Computed values

Zr2CoCu in Pm, +1.5% uniaxial strain along [001], other dimensions held by SevenNet-l3i5 (machine-learned potential) => energy relative to the unstrained cell 1.571 meV/atom, uniaxial stress, positive in tension 1.876 GPa
NbZrHf2O8 in Pmm2, [100] axis strained by +1.5%, remaining dimensions unchanged by DFT-PBE => mean distance to the nearest neighbour 2.068 Å, shortest distance from Nb to its first shell of neighbours 2.044 Å, longest distance from Nb to its first shell of neighbours 2.063 Å
Zn2HgSeTe2 in P3m1 by DFT-PBEsol => lattice constant a 4.294 Å, lattice constant c 10.61 Å, density 6.521 g/cm³, mean distance to the nearest neighbour 2.602 Å
GeSiO4 in C2, keeping the SnSiO4 lattice by DFT-PBE => electron effective mass 0.60 electron masses
NiFeMn in I4mm, +0.75% isotropic strain within the (001) plane by DFT-PBEsol => lattice constant a 2.450 Å, lattice constant c 10.26 Å, density 9.137 g/cm³, mean distance to the nearest neighbour 2.380 Å, shortest distance from Ni to its first shell of neighbours 2.450 Å, longest distance from Ni to its first shell of neighbours 2.483 Å
MnCrP in P4/nmm by PET-OMat-S (machine-learned potential) => elastic constant C44 109.8 GPa
CoZrH3 in Cmcm, NM calculation by DFT-PBEsol => density of states within about 0.2 eV of the Fermi level 0.495 states/eV per atom, energy relative to the ferromagnetic start 0.76 meV per Co atom
wurtzite BeSe in P63mc by DFT (LDA) => bulk modulus 85 GPa; vs measured: BeSe (zincblende, F-43m): bulk modulus = 92 GPa